{"compound": "AlTa(0 0 1) slab", "space_group": "I4_1/amd", "system": "10.7-Å-thick slab", "method": "HSE03", "remark": "doubtful: it includes the strain energy of another functional's geometry", "surface energy σ [J/m^2]": 1.93}
{"compound": "Ni4Pd(1 0 0) slab", "space_group": "C2/m", "system": "7.2-Å-thick slab", "method": "r²SCAN", "remark": "doubtful: it includes the strain energy of another functional's geometry", "surface energy σ [J/m^2]": 2.06}
{"compound": "D024 Pt3Zr(0001) slab", "system": "11.5-Å-thick slab", "method": "GGA-PBEsol", "surface energy σ [J/m^2]": 2.14}
{"compound": "La4N2SSe2(0 1 0) slab", "space_group": "C2/m", "system": "6.0-Å-thick slab", "method": "PET-OMat-S (machine-learned potential)", "surface energy σ [J/m^2]": 0.95}
{"compound": "LuPd2Si", "space_group": "Pnma", "system": "(100) surface, 10.7 Å film", "method": "HSE", "remark": "doubtful: it includes the strain energy of another functional's geometry", "surface energy σ [J/m^2]": 1.78}
{"compound": "GaCsH4(1 0 0) slab", "space_group": "Pnma", "system": "9.9-Å-thick slab", "method": "PBEsol+SOC", "remark": "doubtful: it includes the strain energy of another functional's geometry", "surface energy σ [J/m^2]": 0.13}
{"compound": "CdHg4SSe4", "space_group": "Imm2", "system": "(010) surface, 6.5 Å film", "method": "HSE12s", "remark": "doubtful: it includes the strain energy of another functional's geometry", "surface energy σ [J/m^2]": 0.25}
{"compound": "Ni2AuSn4", "space_group": "R-3m", "system": "(11-20) surface, 4.2 Å film", "method": "SevenNet-0 (machine-learned potential)", "surface energy σ [J/m^2]": 0.55}
{"compound": "CdMgS2(0 1 0) slab", "space_group": "Pmmn", "system": "7.9-Å-thick slab", "method": "GGA-PBEsol", "surface energy σ [J/m^2]": 0.45}
{"compound": "KPF6(11-20) slab", "space_group": "R-3", "system": "11.0-Å-thick slab", "method": "PET-MAD-S 1.6 (machine-learned potential)", "surface energy σ [J/m^2]": 0.13}
{"compound": "CoRh(1 0 1) slab", "space_group": "I4_1/amd", "system": "13.0-Å-thick slab", "method": "GGA-PBEsol", "surface energy σ [J/m^2]": 2.81}
{"compound": "AlAu2(0 1 0) slab", "space_group": "Cmc2_1", "system": "13.3-Å-thick slab", "method": "HISS", "remark": "doubtful: it includes the strain energy of another functional's geometry", "surface energy σ [J/m^2]": 1.24}
{"compound": "AlAgZr(1 1 0) slab", "space_group": "Cmcm", "system": "9.1-Å-thick slab", "method": "r²SCAN+SOC", "surface energy σ [J/m^2]": 1.76}
{"compound": "PtPdZn4", "space_group": "C2/m", "system": "(100) surface, 16.2 Å film", "method": "HISS", "remark": "doubtful: it includes the strain energy of another functional's geometry", "surface energy σ [J/m^2]": 0.98}
{"compound": "KGaPo2", "space_group": "I4/mcm", "system": "(101) surface, 8.2 Å film", "method": "PET-MAD-S 1.6 (machine-learned potential)", "surface energy σ [J/m^2]": 0.32}
{"compound": "V2RuBaO8(10-10) slab", "space_group": "P-3m1", "system": "14.3-Å-thick slab", "method": "r²SCAN+D3(BJ)-ATM", "remark": "doubtful: it includes the strain energy of another functional's geometry", "surface energy σ [J/m^2]": 1.44}
{"compound": "PbMgSe2(1 0 0) slab", "space_group": "C2/m", "system": "4.0-Å-thick slab", "method": "HSE", "surface energy σ [J/m^2]": 0.27}
{"compound": "PtRh3(1 1 0) slab", "space_group": "P4/mmm", "system": "7.6-Å-thick slab", "method": "DFT-LDA", "remark": "doubtful: it includes the strain energy of another functional's geometry", "surface energy σ [J/m^2]": 2.91}
{"compound": "TiGeO4(1 0 0) slab", "space_group": "I-4m2", "system": "3.7-Å-thick slab", "method": "DFT-LDA", "remark": "doubtful: it includes the strain energy of another functional's geometry", "surface energy σ [J/m^2]": 0.86}
{"compound": "La2Ir", "space_group": "P-3m1", "system": "(10-10) surface, 14.6 Å film", "method": "GGA-PBEsol", "surface energy σ [J/m^2]": 0.97}
{"compound": "ZnRh4Sc3(10-10) slab", "space_group": "R-3m", "system": "6.4-Å-thick slab", "method": "AM05", "remark": "doubtful: it includes the strain energy of another functional's geometry", "surface energy σ [J/m^2]": 2.19}
{"compound": "MgSrBa2(1 1 0) slab", "space_group": "P4/mmm", "system": "12.2-Å-thick slab", "method": "GGA-PBEsol", "surface energy σ [J/m^2]": 0.41}
{"compound": "Sr2CuGa", "space_group": "R3m", "system": "(11-20) surface, 4.3 Å film", "method": "HSE", "remark": "doubtful: it includes the strain energy of another functional's geometry", "surface energy σ [J/m^2]": 0.60}
{"compound": "In3Au3Sb(0001) slab", "space_group": "R-3", "system": "11.2-Å-thick slab", "method": "GGA-PBEsol", "surface energy σ [J/m^2]": 0.50}